amorphous InGaZnO4 (cooled at 3 K/ps), O atom (bonded to 1 In, 1 Ga and 1 Zn; to 1 In and 1 Ga without the defect; 2.62 Å from the defect) at an O vacancy holding two H (charge 0; as two H on metals; the missing O was bonded to 2 In, 1 Ga and 1 Zn; nearest metals Ga at 1.7 Å, Zn at 2.0 Å, In at 2.2 Å, In at 2.6 Å and Zn at 3.3 Å) by LAK on r²SCAN geometries (remark: such values missed their lab check; a learned potential made the glass) → ¹⁷O quadrupolar coupling constant C_Q 3.65 MHz
amorphous In-Ga-Zn oxide (In:Ga:Zn = 4:2:3), O atom (bonded to 1 In and 3 Zn; 3.91 Å from the defect) at an O vacancy (charge +2; the missing O was bonded to 2 In and 2 Zn; nearest metals In at 2.2 Å, Zn at 2.3 Å, Zn at 2.4 Å, In at 2.5 Å and In at 3.4 Å) by r²SCAN (remark: such values missed their lab check; a learned potential made the glass) → ¹⁷O quadrupolar coupling constant C_Q -3.30 MHz, η_Q 0.35